Computed values

compound & space group & functional & spin Hall conductivity (r2SCAN) [ħ/e S/cm] & collinear spin Hall conductivity from r2SCAN with spins parallel to the spin current [ħ/e S/cm] \\
\hline
Hf3NH4 & R-3m & r2SCAN, intrinsic part, bands filled at 300 K & -592 & 168 \\
trigonal LuHfIr₆Te₄ & P3̄m1 & r2SCAN, intrinsic part, bands filled at 300 K & 735 & 369 \\
monoclinic Hf₄Ta₅C₆ & Cm & r2SCAN, intrinsic part, bands filled at 300 K & -1036 & 187 \\
trigonal PdAu₂Po₃Te₃ & P31m & r2SCAN, intrinsic part, bands filled at 300 K & 291 & 126 \\
orthorhombic Pt₃Sn₂Sb & Cmcm & r2SCAN, intrinsic part, bands filled at 300 K & 254 & 329 \\
HfTaN & P4/nmm & r2SCAN, intrinsic part, bands filled at 300 K & -414 & 81 \\
Hf₂TlC MAX phase & - & r2SCAN, intrinsic part, bands filled at 300 K & -465 & 231 \\
orthorhombic BiReO₄ & Cmcm & r2SCAN, intrinsic part, bands filled at 300 K & -18 & 32 \\
tetragonal SrIrAs & P4/nmm & r2SCAN, intrinsic part, bands filled at 300 K & -58 & 165 \\
Ta6O & P-1 & r2SCAN, intrinsic part, bands filled at 300 K & -823 & 397 \\
Na2Pt3Sb & P63/mmc & r2SCAN, intrinsic part, bands filled at 300 K & 267 & 299 \\
rhombohedral Cu₅PdIrTe₇ & R3m & r2SCAN, intrinsic part, bands filled at 300 K & 533 & 159 \\